Calculated properties

the GaAs(110) surface carrying 13.3 adsorbed chlorine atoms per nm², with no adsorbates beforehand (1.35 nm² supercell) was studied in HSE06//r2SCAN+rVV10 (remark: a rebuilt layer, which a real surface needn't reach; r2SCAN+rVV10 missed its lab check on level shifts), where its valence band maximum of the slab's upper half relative to vacuum equals -7.27 eV and its CBM of the slab's upper half vs. vacuum equals -5.24 eV.
Within HSE06//r2SCAN+rVV10, 4H-SiC(000-1), with one H on each top C atom, after adsorbing 6.1 HCl per nm² (0.98 nm² cell) (remark: a rebuilt layer, which a real surface needn't reach; on the hexagonally stacked one of this polytype's two terraces; r2SCAN+rVV10 missed its lab check on level shifts) is found to have a valence band maximum of the slab's upper half relative to vacuum of -6.14 eV and a CBM of the slab's upper half vs. vacuum of -2.47 eV.
Within r2SCAN+rVV10, bare buckled-dimer Si(100), p(2×2) cell, following nitrogen adsorption to 6.8 × 10¹⁴ cm⁻² (1.18 nm² supercell) (remark: a rebuilt layer, which a real surface needn't reach; this method missed its lab check on level shifts) is found to have a valence band maximum of the slab's upper half relative to vacuum of -5.10 eV and a CBM of the slab's upper half vs. vacuum of -4.75 eV.
Within r2SCAN+rVV10, NH2/H-terminated GaN(10-10) (NH2 on every top Ga, H on every top N) with 1.0 HCl nm⁻² adsorbed (0.99 nm² supercell) is found to have a valence band maximum of the slab's upper half relative to vacuum of -5.96 eV and a CBM of the slab's upper half vs. vacuum of -3.28 eV.